[WC] NiFe (C2/m): D(E) averaged from about 0.4 eV below to about 0.4 eV above EF = 0.846 states/eV per atom, spin polarization near the Fermi level = -17.15 %, maximum atom-resolved spin moment = 2.518 μB; vs measured: Fe0.5Ni0.5 (alloy, Fm-3m): ordered moment 2.54 μB (single crystal, for Fe, 300 K, disordered, neutron scattering)
[WC] Pd3Ag (R-3m): D(E) averaged from about 0.4 eV below to about 0.4 eV above EF = 1.011 states/eV per atom
[LDA] HfV2Rh9 (P-3m1): D(E) averaged from about 0.4 eV below to about 0.4 eV above EF = 0.756 states/eV per atom
[optB88-vdW] Ba2F5 (Ibam): D(E) averaged from about 0.4 eV below to about 0.4 eV above EF = 1.055 states/eV per atom
[LDA] YTiBr6 (R3): D(E) averaged from about 0.4 eV below to about 0.4 eV above EF = 0.539 states/eV per atom, spin polarization near the Fermi level = 89.09 %, maximum atom-resolved spin moment = 0.875 μB
[PBEsol] Sr2Ir2ZnCd3 (Pm): D(E) averaged from about 0.4 eV below to about 0.4 eV above EF = 0.498 states/eV per atom, Hill shear modulus = 22.16 GPa, Young's modulus (Voigt–Reuss–Hill average) = 58.89 GPa, maximum zone-centre vibrational frequency of the computational cell = 203.7 cm^-1, ΔE_mix vs. R3m SrIrZn2 and R3m SrIrCd2 = -0.412 meV per atom, Voigt-Reuss-Hill Poisson ratio ν_VRH = 0.329
[WC] Ta4Pt (Fmmm): D(E) averaged from about 0.4 eV below to about 0.4 eV above EF = 1.005 states/eV per atom
[rev-vdW-DF2] In6N2PAs3 (P3m1): D(E) averaged from about 0.4 eV below to about 0.4 eV above EF = 0.104 states/eV per atom